Simulation summary

With DFT (r2SCAN), we obtain for YTiSi2O7 [C2] an E_form of -3.3 eV per atom.

Calculations on Ba₃In₂Sb₄ [C2/m, #12] with DFT (r2SCAN) yield an E_form of -0.9 eV per atom.

Calculations on Mg₂AgGaSe₄ [I-42m, #121] with MS2 (remark: doubtful: it includes the strain energy of another functional's geometry) yield an E_form of -0.9 eV per atom.

With SevenNet-0 (machine-learned potential), we obtain for Au2Ag [I4/mmm] an E_form of 0.0 eV per atom.

Calculations on CaMgZn2Al [I-4m2] with hybrid DFT (HSE06) (remark: doubtful: it includes the strain energy of another functional's geometry) yield an E_form of -0.2 eV per atom.

Measurements on U3O8 (alpha) find a formation enthalpy of -3574.8 kJ/mol (298 K). Calculations on U3O8 [P-31m] with OFR2 (remark: doubtful: it includes the strain energy of another functional's geometry) yield an E_form of -3.1 eV per atom.

With hybrid DFT (HSE06), we obtain for Sc₆RuSe₂ [P-62m, #189] (remark: doubtful: it includes the strain energy of another functional's geometry) an E_form of -0.9 eV per atom.

Calculations on TlCdSbBr₆ [P312, #149] with DFT (r2SCAN) yield an E_form of -1.0 eV per atom.

With PET-OMat-S+D3(BJ) (machine-learned potential), we obtain for Ti₃Fe₅RuGe₃ [Imm2, #44] an E_form of -0.6 eV per atom.

Calculations on YIr₂P₂ [P4/nmm, #129] with PET-MAD-S 1.6 (machine-learned potential) yield an E_form of -1.1 eV per atom.

With hybrid DFT (HSE06), we obtain for CaY2As2 [P4/mbm] (remark: doubtful: it includes the strain energy of another functional's geometry) an E_form of -1.3 eV per atom.

Calculations on MgY₂CoC [P4/mmm, #123] with DFT (r2SCAN) yield an E_form of -0.2 eV per atom.